{"formula": "low-cristobalite SiO2(101) (single-silanol coverage: 4.9 nm⁻²)", "case": "band of the bend of OH bonded to Si (mixed with the Si-O stretch of OH bonded to Si; motion of the slab's own bonds; the lower in wavenumber of 2 such; one mode per cell) at the reacting site before the step O-SiMe3* + ZrCl4 → O-ZrCl3* + SiMe3Cl (earlier: SiMe3(NMe2) binds at O-H and loses NMe2 as HNMe2), 1.6 nm² supercell", "xc": "rev-vdW-DF2", "remark": "such values missed their lab check in r2SCAN+rVV10", "harmonic vibrational frequency [cm-1]": 866}
{"formula": "zincblende indium phosphide", "sg": "No. 216", "case": "(Be_In–Se_P) defect complex, charge 0, C3v symmetry, local vibrational mode: the 4th highest of 4, 2-fold degenerate, in a phonon gap", "xc": "r2SCAN", "remark": "its lab check passed, but had no case like this", "harmonic frequency [cm-1]": 247}
{"formula": "p(2×2)-O on Ir(111) at a quarter monolayer in fcc hollows", "case": "band of the symmetric Ir-O stretch of OH bonded to two Ir (one mode per cell) at the reacting site after the step RuCp2 → C10H9Ru* + H* (RuCp2 dissociates at a C-H bond of a ring), 1.0 nm² supercell", "xc": "r2SCAN+rVV10", "remark": "such values missed their lab check in r2SCAN+rVV10; the product may have lower forms", "harmonic vibrational frequency [cm-1]": 446, "harmonic frequency of the deuterated isotopologue (D replacing H) [cm-1]": 439}
{"formula": "clean Ge(100)-p(2×2) with buckled dimers", "case": "band of the antisymmetric deformation of CH3 bonded to N (mixed with the antisymmetric deformation of CH3 bonded to C; scissor of CH2 bonded to C and N; 7 modes per cell) at the reacting site after the step Hf(NEtMe)4 → Hf(NEtMe)3* + NEtMe*, 1.3 nm² supercell", "xc": "r2SCAN+rVV10", "remark": "the product may have lower forms", "harmonic band position averaged over modes with intensities as weights [cm-1]": 1472, "harmonic frequency of the deuterated isotopologue (D replacing H) [cm-1]": 1058}
{"formula": "a-InGaZnO4 terminated by OH at an areal density of 6.9 nm⁻²", "case": "gain peak (mostly the O-H stretch of OH bonded to two Zn) in the infrared difference spectrum (after less before, reacting groups only, field normal to the surface, 20 cm-1 line width) of the step O-H* + O-SiH2(NHtBu)* → (O)2SiH2* + tBuNH2 (earlier: SiH2(NHtBu)2 binds at O-H and loses NHtBu as tBuNH2), 1.2 nm² supercell", "xc": "r2SCAN+rVV10", "remark": "such values missed their lab check in r2SCAN+rVV10; one small patch, and a learned potential made the glass; the product may have lower forms", "harmonic vibrational frequency [cm-1]": 3769}
{"formula": "hexagonal gallium nitride", "case": "(Ca_Ga–Si_Ga) defect complex, charge 0, C1 symmetry, local vibrational mode: the 3rd highest of 9, mainly a stretch of N-Si", "xc": "RPBE at r2SCAN's lattice", "remark": "may lie within the host's longitudinal optical band", "harmonic frequency [cm-1]": 762}
{"formula": "bare Mo(110)", "case": "band of the C-H stretch of CH3 bonded to Ga and Mo (the higher in wavenumber of 2 such; one mode per cell) at the reacting site after the step GaMe3 → GaMe2* + Me*, 1.1 nm² cell", "xc": "rev-vdW-DF2", "remark": "such values missed their lab check in r2SCAN+rVV10; the product may have lower forms", "harmonic vibrational frequency [cm-1]": 2949}
{"formula": "Si(100)-2×1 saturated with one NH2 and one H per dimer (NH2 groups aligned on one side of the row)", "case": "band of the rock of NH2 bonded to Si (2 modes per cell) at the reacting site before the step N-H* + Hf(NEtMe)4 → N-Hf(NEtMe)3* + HNEtMe, 1.2 nm² supercell", "xc": "rev-vdW-DF2", "harmonic band position averaged over modes with intensities as weights [cm-1]": 846}
{"formula": "β-gallium oxide", "case": "(Be_Ga–Vac_O) defect complex, charge +1, at a 4-fold site of Ga and a 3-fold site of O, Cs symmetry, local vibrational mode: the highest of 2", "xc": "PBEsol at r2SCAN's lattice", "remark": "its lab check passed, but had no case like this", "harmonic frequency [cm-1]": 929}
{"formula": "4H-silicon carbide", "case": "(N_C–O_C) defect complex, 4H polytype, charge -1, C1 symmetry, local vibrational mode: the 2nd highest of 2, in a phonon gap", "xc": "HSE06 at r2SCAN's lattice", "remark": "its lab check passed, but had no case like this", "harmonic frequency [cm-1]": 668}
{"formula": "zincblende gallium phosphide", "case": "(Mg_Ga–O_P) defect complex, charge -1, Cs symmetry, local vibrational mode: the 2nd highest of 3", "xc": "r2SCAN", "harmonic frequency [cm-1]": 499, "vibrational wavenumber in the harmonic approximation using a cell with 64 sites and a single k point [cm-1]": 497, "harmonic LVM frequency with the defect's ¹⁶O replaced by ¹⁸O [cm-1]": 474}
{"formula": "monoclinic hafnium oxide", "case": "Li_Hf center, charge -1, C1 symmetry, local vibrational mode: the only one, mainly a stretch of O-O", "xc": "r2SCAN", "remark": "its lab check passed, but had no case like this; may lie within the host's longitudinal optical band", "harmonic frequency [cm-1]": 863, "harmonic LVM frequency with the defect's ¹⁶O replaced by ¹⁸O [cm-1]": 839, "localized-mode frequency in the harmonic approximation with an O at 1.49 Å from the defect's O labeled as ¹⁸O rather than ¹⁶O [cm-1]": 838}
{"formula": "adsorbate-free Ru(0001)", "case": "band of the symmetric W-F stretch of F bonded to Ru and W (one mode per cell) at the reacting site after the step WF6 → WF5* + F*, 1.0 nm² supercell", "xc": "rev-vdW-DF2", "remark": "such values missed their lab check in r2SCAN+rVV10; the product may have lower forms", "harmonic vibrational frequency [cm-1]": 511}
{"formula": "β-Si3N4(0001) with 6.0 NH2 and 6.0 NH per nm²", "case": "band of the umbrella of CH3 bonded to C (mixed with the wag of CH2 bonded to C and N; one mode per cell) at the reacting site after the step N-Hf(NH2)(NEtMe)2* + NH3 → N-Hf(NH2)2(NEtMe)* + HNEtMe (earlier: Hf(NEtMe)4 binds at N-H and loses NEtMe as HNEtMe, then NH3 replaces the grafted group's NEtMe with NH2, releasing HNEtMe), 1.5 nm² cell", "xc": "PBEsol", "remark": "such values missed their lab check in r2SCAN+rVV10; the product may have lower forms", "harmonic vibrational frequency [cm-1]": 1308}
{"formula": "otherwise clean Si0.75Ge0.25(001)-2×1", "case": "loss peak (mostly the Si-H stretch of SiH bonded to three Si) in the infrared difference spectrum (after less before, reacting groups only, field normal to the surface, 20 cm-1 line width) of the step Cl* + H* → HCl(g) (at neighbouring atoms of two dimers in one row (Si-Cl and Si-H)), 2.4 nm² supercell", "xc": "r2SCAN+rVV10", "remark": "the product may have lower forms", "harmonic vibrational frequency [cm-1]": 2178}
{"formula": "hydroxylated monoclinic ZrO2(001), with 7.5 bridging OH per nm²", "case": "band of the symmetric Zr-O stretch of OH bonded to Hf and two Zr (one mode per cell) at the reacting site after the step O-H* + HfCl4 → O-HfCl3* + HCl, 1.1 nm² cell", "xc": "r2SCAN+rVV10", "remark": "such values missed their lab check in r2SCAN+rVV10; the product may have lower forms; less sure, as it couples to atoms that were held", "harmonic vibrational frequency [cm-1]": 412, "harmonic frequency of the deuterated isotopologue (D replacing H) [cm-1]": 390}
{"formula": "zincblende gallium arsenide", "sg": "No. 216", "case": "(C_As–Li_i) defect complex, charge 0, C3v symmetry, local vibrational mode: the 2nd highest of 4, 2-fold degenerate", "xc": "HSE06 at r2SCAN's lattice", "vibrational wavenumber in the harmonic approximation using a cell with 64 sites and a single k point [cm-1]": 545}
{"formula": "wurtzite aluminum nitride", "sg": "No. 186", "case": "(Hf_Al–H_i) defect complex, charge 0, Cs symmetry, local vibrational mode: the 2nd highest of 3", "xc": "PBEsol at r2SCAN's lattice", "harmonic frequency [cm-1]": 1442}